{"compound": "Ta4AlC3 MAX phase", "system": "Pb_Al defect, 25% Pb doping", "method": "HSE06 hybrid DFT", "density of states within about 0.4 eV of the Fermi level [states/eV per atom]": 0.269}
{"compound": "InGa3N2As2", "space_group": "Pm", "system": "neutral As interstitial, 32-atom cell, from the pure elements", "method": "r²SCAN+SOC", "remark": "doubtful: it includes the strain energy of another functional's geometry", "defect formation energy [eV]": 1.55}
{"compound": "Y2Pd6B(10-11) surface", "space_group": "R-3m, no. 166", "system": "9.7 Å thick film", "method": "DFT (PBEsol)", "work function [eV]": 4.52}
{"compound": "spinel Ge3N4", "system": "Cl_N defect, 6.25% Cl doping", "method": "HSE06 hybrid DFT", "remark": "doubtful", "calculated widest gap near the Fermi level [eV]": 0.716}
{"compound": "CaCoNiSi2", "space_group": "I-4m2", "system": "neutral Ni-on-Si antisite, 25-atom cell", "method": "r2SCAN meta-GGA", "density of states within about 0.4 eV of the Fermi level [states/eV per atom]": 0.617}
{"compound": "VPd5(0 1 0) surface", "space_group": "Cmmm, no. 65", "system": "22.8 Å thick film", "method": "HISS", "calculated band gap [eV]": 0.00}
{"compound": "Ba2PI", "space_group": "R-3m, no. 166", "system": "P_I^0 defect, 28 atoms/cell", "method": "r²SCAN+D4", "net spin moment of the cell [μB]": 2, "largest spin moment on one atom [μB]": 0.951}
{"compound": "MgScGa(0 0 1) surface", "space_group": "Pnma, no. 62", "system": "12.4 Å thick film", "method": "r2SCAN meta-GGA", "work function [eV]": 3.98}